First-principles data

[PBEsol + Landauer transport] fcc copper (111) junction containing 3 hydrogen atoms per square nanometre at the interface, sequence from the lowest layer up, close-packed rows parallel, top and bottom leads aligned (remark: the same calculation in r2SCAN missed its lab check on sharp joins of pure metals; an idealized interface): specific resistance = 0.0709 fΩ m², mean electron reflection probability = 7.33 %, Landauer conductance per area = 1.033 ×10¹⁵ S/m²
[PBEsol + Landauer transport] Σ5 (001) twist grain boundary in CsCl-type RuAl (remark: the same calculation in r2SCAN missed its lab check on pure metals' clean boundaries; a lower structure may exist): specific resistance = 2.35 fΩ m², mean electron reflection probability = 75.0 %, Landauer conductance per area = 0.3190 ×10¹⁵ S/m²
[r2SCAN + Landauer transport] fcc rhodium (111) junction containing 3.6 chlorine atoms per square nanometre at the interface, sequence from the lowest layer up, close-packed rows parallel, top and bottom leads aligned (remark: this method missed its lab check on sharp joins of pure metals; an idealized interface; it has moments that may be an artifact): specific resistance = 0.247 fΩ m², mean electron reflection probability = 34.9 %, Landauer conductance per area = 1.414 ×10¹⁵ S/m²
[PBEsol with spin–orbit coupling + Landauer transport] Σ51 (551)[1-10] symmetric tilt grain boundary in fcc Ir (remark: the same calculation in r2SCAN missed its lab check): specific resistance = 0.635 fΩ m², mean electron reflection probability = 54.8 %, Landauer conductance per area = 0.8629 ×10¹⁵ S/m²
[r2SCAN + Landauer transport] Σ17 (530)[001] symmetric tilt grain boundary in CsCl-type IrAl (remark: this method missed its lab check on pure metals' clean boundaries; may not be converged): specific resistance = 9.35 fΩ m², mean electron reflection probability = 74.4 %, Landauer conductance per area = 0.07959 ×10¹⁵ S/m²
[r2SCAN + Landauer transport] Σ9 (114)[1-10] symmetric tilt grain boundary in bcc W (remark: this method missed its lab check; may not be converged): specific resistance = 1.32 fΩ m², mean electron reflection probability = 53.5 %, Landauer conductance per area = 0.4045 ×10¹⁵ S/m²
[LAK + Landauer transport] CsCl-type RhAl(110) / O (3.2 atoms/nm²) / CsCl-type RhAl(110) stack, lower layer first, close-packed rows parallel (remark: the same calculation in r2SCAN missed its lab check on sharp joins of pure metals; an idealized interface): specific resistance = 3.51 fΩ m², mean electron reflection probability = 58.6 %, Landauer conductance per area = 0.1669 ×10¹⁵ S/m²
[PBEsol + Landauer transport] (202̄1)[12̄10] STGB in hcp Ru (remark: the same calculation in r2SCAN missed its lab check): specific resistance = 0.472 fΩ m², mean electron reflection probability = 41.4 %, Landauer conductance per area = 0.8764 ×10¹⁵ S/m²
[LAK + Landauer transport] Ta-terminated rock-salt TaN(111) / bcc Mo(110) junction, bottom-up sequence, lattice matching 5:6 (surface cells), largest strain 0.7%, in-plane rotation of close-packed rows 19° per successive crystal (remark: the same calculation in r2SCAN missed its lab check on sharp joins of pure metals; an idealized interface): specific resistance = 1.52 fΩ m², mean electron reflection probability (incident from the lower TaN) = 73.7 %, mean electron reflection probability (incident from the upper Mo) = 60.4 %, Landauer conductance per area = 0.4420 ×10¹⁵ S/m²
[LAK + Landauer transport] the C54 TiSi2(001) / 7 atomic planes of N-terminated rock-salt TiN(111) / hcp Ru(0001) junction, listed from the bottom up, matched at 3:7:9 surface cells, strained by up to 2.7%, each crystal's close-packed rows turned from the last one's by 18° then 19°, with a the shortest axis and c the longest (remark: the same calculation in r2SCAN missed its lab check on sharp joins of pure metals; an idealized interface): specific resistance = 3.33 fΩ m², mean electron reflection probability (incident from the lower TiSi2) = 59.5 %, mean electron reflection probability (incident from the upper Ru) = 87.1 %, Landauer conductance per area = 0.2204 ×10¹⁵ S/m²
[LAK + Landauer transport] Σ61 (954)[-111] symmetric tilt grain boundary in bcc Mo (remark: the same calculation in r2SCAN missed its lab check): specific resistance = 0.750 fΩ m², mean electron reflection probability = 46.3 %, Landauer conductance per area = 0.6176 ×10¹⁵ S/m²
[LAK + Landauer transport] (31-42) twin boundary in WC-type WC (remark: the same calculation in r2SCAN missed its lab check on pure metals' clean boundaries): specific resistance = 7.55 fΩ m², mean electron reflection probability = 61.0 %, Landauer conductance per area = 0.08084 ×10¹⁵ S/m²
[PBEsol + Landauer transport] Σ33 (441)[1-10] symmetric tilt grain boundary in bcc Ta (remark: the same calculation in r2SCAN missed its lab check; may depend on the cell's size): specific resistance = 0.720 fΩ m², mean electron reflection probability = 55.9 %, Landauer conductance per area = 0.7763 ×10¹⁵ S/m²
[r2SCAN + Landauer transport] hcp Ru(0001) / D022 Al3Ti(112) junction, bottom-up sequence, lattice matching 13:3 (surface cells), largest strain 2%, in-plane rotation of close-packed rows 21° per successive crystal (remark: this method missed its lab check on sharp joins of pure metals; an idealized interface; it has moments that may be an artifact): specific resistance = 1.62 fΩ m², mean electron reflection probability (incident from the lower Ru) = 79.6 %, mean electron reflection probability (incident from the upper Al3Ti) = 32.8 %, Landauer conductance per area = 0.3460 ×10¹⁵ S/m²
[PBEsol + Landauer transport] Si-rich antiphase boundary on (0 0 1) with displacement vector 1/3[0 0 -1] in C11b WSi2 (remark: the same calculation in r2SCAN missed its lab check on pure metals' clean boundaries; sensitive to the cell, as the crystal has few channels): specific resistance = 3.07 fΩ m², mean electron reflection probability = 31.6 %, Landauer conductance per area = 0.1028 ×10¹⁵ S/m²
[r2SCAN + Landauer transport] Σ7 (111) twist grain boundary in fcc Au (remark: this method missed its lab check): specific resistance = 0.130 fΩ m², mean electron reflection probability = 9.91 %, Landauer conductance per area = 0.7610 ×10¹⁵ S/m²